Calculated properties

K2Pu3O8(TeO3)2 (P-1) was studied in r2SCAN+U, where its number of 5s electrons per tellurium atom in filled states equals 1.3, its band center ε_5s − E_VBM of occupied Te states equals -8.23 eV, its number of 5p electrons per tellurium atom in filled states equals 1.9, its band center ε_5p − E_VBM of occupied Te states equals -4.16 eV, its number of 2p electrons per oxygen atom in filled states equals 4.6 and its band center ε_2p − E_VBM of occupied O states equals -2.72 eV.
Within r2SCAN+rVV10, Fr5RbH6 (C2/m) is found to have a number of 4p electrons per rubidium atom in filled states of 6.0, a band center ε_4p − E_VBM of occupied Rb states of -10.93 eV, a number of 1s electrons per hydrogen atom in filled states of 1.6 and a band center ε_1s − E_VBM of occupied H states of -0.75 eV.
Bi₅AuBa₂ (I4mm, No. 107) was studied in r2SCAN+rVV10, where its number of 5p electrons per barium atom in filled states equals 6.0, its centroid of the occupied Ba 5p PDOS (EF = 0) equals -13.81 eV, its number of 5d electrons per gold atom in filled states equals 9.7, its centroid of the occupied Au 5d PDOS (EF = 0) equals -4.57 eV, its number of 6s electrons per bismuth atom in filled states equals 1.9 and its centroid of the occupied Bi 6s PDOS (EF = 0) equals -10.79 eV.
La₈Si₃Te₄S (R3̄m, No. 166) was studied in r2SCAN+rVV10, where its number of 5d electrons per lanthanum atom in filled states equals 2.0, its centroid of the occupied La 5d PDOS (EF = 0) equals -2.56 eV, its number of 4f electrons per lanthanum atom in filled states equals 0.2, its centroid of the occupied La 4f PDOS (EF = 0) equals -1.91 eV, its number of 3p electrons per silicon atom in filled states equals 3.0 and its centroid of the occupied Si 3p PDOS (EF = 0) equals -1.31 eV.
Within r2SCAN, NbLaSi₃ (P6₃/mmc, No. 194) is found to have a number of 5d electrons per lanthanum atom in filled states of 2.2, a centroid of the occupied La 5d PDOS (EF = 0) of -3.32 eV, a number of 4f electrons per lanthanum atom in filled states of 0.2, a centroid of the occupied La 4f PDOS (EF = 0) of -1.58 eV, a number of 4d electrons per niobium atom in filled states of 4.4 and a centroid of the occupied Nb 4d PDOS (EF = 0) of -2.38 eV.
YbOBr (P4/nmm) was studied in r2SCAN+rVV10, where its number of 4p electrons per bromine atom in filled states equals 5.3 and its band center ε_4p − E_VBM of occupied Br states equals -1.74 eV.
Within r2SCAN, AlIn₂TlF₆ (P1̄, No. 2) is found to have a number of 6s electrons per thallium atom in filled states of 1.8, a band center ε_6s − E_VBM of occupied Tl states of -3.99 eV, a number of 6p electrons per thallium atom in filled states of 0.7, a band center ε_6p − E_VBM of occupied Tl states of -2.64 eV, a number of 5s electrons per indium atom in filled states of 1.6 and a band center ε_5s − E_VBM of occupied In states of -1.68 eV.
AgMg₃Ba₂ (R3̄m, No. 166) was studied in r2SCAN, where its number of 5p electrons per barium atom in filled states equals 6.0, its centroid of the occupied Ba 5p PDOS (EF = 0) equals -14.20 eV, its number of 4d electrons per silver atom in filled states equals 9.9 and its centroid of the occupied Ag 4d PDOS (EF = 0) equals -4.64 eV.
Within r2SCAN, Pd₃BBi (Pm3̄m, No. 221) is found to have a number of 6p electrons per bismuth atom in filled states of 2.9 and a centroid of the occupied Bi 6p PDOS (EF = 0) of -3.56 eV.
Within r2SCAN, Nb₂PbRb₂O₇ (Imm2, No. 44) is found to have a number of 4d electrons per niobium atom in filled states of 2.6, a band center ε_4d − E_VBM of occupied Nb states of -3.56 eV, a number of 2p electrons per oxygen atom in filled states of 4.9 and a band center ε_2p − E_VBM of occupied O states of -2.21 eV.
Within r2SCAN+rVV10, C30H28N2S16 (P-1) is found to have a number of 3p electrons per sulfur atom in filled states of 3.8 and a band center ε_3p − E_VBM of occupied S states of -4.53 eV.
MnNa₃Sb₂Se₆ (C2/m, No. 12) was studied in r2SCAN, where its number of 3d electrons per manganese atom in filled states equals 5.3, its centroid of the occupied Mn 3d PDOS (EF = 0) equals -2.85 eV, its number of 5s electrons per antimony atom in filled states equals 1.9, its centroid of the occupied Sb 5s PDOS (EF = 0) equals -8.45 eV, its number of 5p electrons per antimony atom in filled states equals 2.4 and its number of 4p electrons per selenium atom in filled states equals 4.8.
RePuB₄ (Pbam, No. 55) was studied in r2SCAN, where its number of 6d electrons per plutonium atom in filled states equals 2.4, its centroid of the occupied Pu 6d PDOS (EF = 0) equals -4.60 eV, its number of 5f electrons per plutonium atom in filled states equals 5.2, its centroid of the occupied Pu 5f PDOS (EF = 0) equals -1.03 eV, its number of 5d electrons per rhenium atom in filled states equals 5.6 and its centroid of the occupied Re 5d PDOS (EF = 0) equals -3.34 eV.
Within r2SCAN+rVV10, TlRbSiSe₂S (C2/m, No. 12) is found to have a number of 4p electrons per rubidium atom in filled states of 6.0, a band center ε_4p − E_VBM of occupied Rb states of -10.51 eV, a number of 6s electrons per thallium atom in filled states of 1.9, a band center ε_6s − E_VBM of occupied Tl states of -4.04 eV, a number of 6p electrons per thallium atom in filled states of 1.0 and a number of 3p electrons per silicon atom in filled states of 2.2.
Within r2SCAN+rVV10, ZnY₆Te₂ (Pnma, No. 62) is found to have a number of 5p electrons per tellurium atom in filled states of 4.5 and a centroid of the occupied Te 5p PDOS (EF = 0) of -4.20 eV.
Within r2SCAN+rVV10, K2ZnSnTe4 (I-42m) is found to have a number of 5p electrons per tin atom in filled states of 2.3, a number of 5s electrons per tellurium atom in filled states of 1.8, a band center ε_5s − E_VBM of occupied Te states of -10.37 eV, a number of 5p electrons per tellurium atom in filled states of 4.8 and a band center ε_5p − E_VBM of occupied Te states of -1.67 eV.
AuNdSb₂ (P4/nmm, No. 129) was studied in r2SCAN+rVV10, where its number of 5d electrons per neodymium atom in filled states equals 2.4, its centroid of the occupied Nd 5d PDOS (EF = 0) equals -2.70 eV, its number of 5d electrons per gold atom in filled states equals 9.7, its centroid of the occupied Au 5d PDOS (EF = 0) equals -4.80 eV, its number of 5s electrons per antimony atom in filled states equals 1.6 and its centroid of the occupied Sb 5s PDOS (EF = 0) equals -9.47 eV.
RhMnAs (P6̄2m, No. 189) was studied in r2SCAN, where its number of 3d electrons per manganese atom in filled states equals 5.5, its centroid of the occupied Mn 3d PDOS (EF = 0) equals -3.30 eV, its number of 4d electrons per rhodium atom in filled states equals 8.3, its centroid of the occupied Rh 4d PDOS (EF = 0) equals -3.16 eV, its number of 4s electrons per arsenic atom in filled states equals 1.6 and its centroid of the occupied As 4s PDOS (EF = 0) equals -12.66 eV.
Within r2SCAN+rVV10, CH₃NdO₇S (P4₁, No. 76) is found to have a number of 5d electrons per neodymium atom in filled states of 1.1, a band center ε_5d − E_VBM of occupied Nd states of -3.90 eV, a number of 1s electrons per hydrogen atom in filled states of 0.5, a band center ε_1s − E_VBM of occupied H states of -6.14 eV, a number of 2p electrons per carbon atom in filled states of 1.9 and a band center ε_2p − E_VBM of occupied C states of -5.89 eV.
AgPd₆Ba₂Ge (C2/m, No. 12) was studied in r2SCAN, where its number of 5p electrons per barium atom in filled states equals 6.0, its centroid of the occupied Ba 5p PDOS (EF = 0) equals -13.40 eV, its number of 4d electrons per palladium atom in filled states equals 9.5, its centroid of the occupied Pd 4d PDOS (EF = 0) equals -2.56 eV, its number of 4d electrons per silver atom in filled states equals 9.8 and its centroid of the occupied Ag 4d PDOS (EF = 0) equals -4.63 eV.
Cr₂EuB₆ (Immm, No. 71) was studied in r2SCAN, where its number of 5d electrons per europium atom in filled states equals 1.8, its centroid of the occupied Eu 5d PDOS (EF = 0) equals -4.29 eV, its number of 4f electrons per europium atom in filled states equals 6.7, its centroid of the occupied Eu 4f PDOS (EF = 0) equals -0.58 eV, its number of 3d electrons per chromium atom in filled states equals 5.1 and its centroid of the occupied Cr 3d PDOS (EF = 0) equals -2.81 eV.
Within r2SCAN, TiCaNa₂O₄ (I4̄2m, No. 121) is found to have a number of 3d electrons per titanium atom in filled states of 2.1, a band center ε_3d − E_VBM of occupied Ti states of -1.77 eV, a number of 2p electrons per oxygen atom in filled states of 5.1 and a band center ε_2p − E_VBM of occupied O states of -1.10 eV.
Within r2SCAN, Ga₄LaCa (Immm, No. 71) is found to have a number of 5d electrons per lanthanum atom in filled states of 2.0, a centroid of the occupied La 5d PDOS (EF = 0) of -2.06 eV, a number of 4f electrons per lanthanum atom in filled states of 0.1, a centroid of the occupied La 4f PDOS (EF = 0) of -1.44 eV, a number of 4s electrons per gallium atom in filled states of 1.0 and a centroid of the occupied Ga 4s PDOS (EF = 0) of -6.74 eV.
Within r2SCAN, Zn₂Cu₂Ni₅ (P1̄, No. 2) is found to have a number of 3d electrons per nickel atom in filled states of 8.9, a centroid of the occupied Ni 3d PDOS (EF = 0) of -1.79 eV, a number of 3d electrons per copper atom in filled states of 9.8, a centroid of the occupied Cu 3d PDOS (EF = 0) of -3.15 eV, a number of 3d electrons per zinc atom in filled states of 10 and a centroid of the occupied Zn 3d PDOS (EF = 0) of -7.67 eV.